Calculated properties

[r2SCAN meta-GGA] tetragonal Rh4Ni6Ac5B10C5 in I4/mmm: net magnetic moment μ = 0.0 Bohr magnetons per atom
[r2SCAN meta-GGA] Pd4PtZnI in P4/mmm, face: (0 0 1): {001} Wulff area fraction = 51 %
[r2SCAN meta-GGA] rhombohedral Rh3NiSi4 in R3: net magnetic moment μ = 0.0 Bohr magnetons per atom
[r²SCANh] orthorhombic NiScAs in Pnma: calculated energy band gap = 0.0 eV
[r2SCAN meta-GGA] monoclinic Nb3LaO9(3 1 -1) surface in C2/m (remark: may be polar): surface energy γ = 1.1 J/m²
[r2SCAN meta-GGA] CsLaAu2As2 in P63/mmc: net magnetic moment μ = 0.0 Bohr magnetons per atom
[r2SCAN meta-GGA] orthorhombic Nb4Sr3O12 in Cmmm: enthalpy of formation = -3.1 eV per atom
[r2SCAN meta-GGA] rhombohedral Ta2Ce2C3 in R-3m: ρ = 10.44 g cm⁻³, formation energy with respect to competing phases = 64 meV per atom, cohesive energy per atom = 7.18 eV per atom, DOS at the Fermi level = 0.57 per eV per atom
[r2SCAN meta-GGA] hexagonal BeTiGe(10-12) surface in P63/mmc: electron work function = 4.6 eV
[r²SCAN+rVV10] CdS2 in Pbca, (001) surface: surface energy γ = 0.5 J/m²
[r²SCAN+U] monoclinic Fe2O3 in C2/m (remark: with most of the surface rearranged): mean surface energy of the equilibrium morphology = 0.83 J/m², fractional area of the dominant set of symmetry-equivalent faces on the Wulff polyhedron = 53 %, Wulff shape flatness = 1.56, degree of elongation of the equilibrium particle shape = 1.06, sphericity of the Wulff shape = 0.80, E_form (5 nm NP) = -1.571 eV per atom; vs experiment: Fe2O3 (R-3c): mean surface energy = 1.357 J/m²
[r²SCANh] monoclinic Zr2ScLi6N5 in Cm: net magnetic moment μ = 0.0 Bohr magnetons per atom
[r2SCAN meta-GGA] triclinic RbMg6BF16 in P-1: bulk modulus = 56 GPa
[r²SCAN+rVV10] rhombohedral HfTe8 in R-3: net magnetic moment μ = 0.0 Bohr magnetons per atom
[r2SCAN meta-GGA] orthorhombic GaMg4Ba in Pmma: enthalpy of formation = -0.2 eV per atom
[r²SCAN+rVV10] YGa3Te6 in P-31c, (2-1-11) surface: surface energy γ = 0.4 J/m²
[DD-RSH-CAM with spin-orbit coupling] SrCa2Sn3Te6 in P-3m1: calculated energy band gap = 1.3 eV
[r2SCAN meta-GGA] orthorhombic CdCeBa2O5 in Ima2: average volume per atom = 18 Å3/atom
[r2SCAN meta-GGA] Tl4TiO4 in I-4: calculated min. direct gap = 2.80 eV
[r2SCAN meta-GGA] orthorhombic V2Mg3O8(1 3 0) surface in Cmce: surface energy γ = 0.9 J/m²
[r2SCAN meta-GGA] MgZrInB3 in R-3m: bulk modulus = 121 GPa
[r2SCAN meta-GGA] trigonal Al11Zn10Cu2Pd24Ta in P-3m1: average volume per atom = 14 Å3/atom
[r²SCAN+rVV10] trigonal Zn3PtYSr2K in P-3m1: net magnetic moment μ = 0.0 Bohr magnetons per atom
[r²SCAN+rVV10] orthorhombic MoNbAlO6 in Cmmm: ρ = 5.49 g cm⁻³, formation energy with respect to competing phases = 62 meV per atom, cohesive energy per atom = 6.48 eV per atom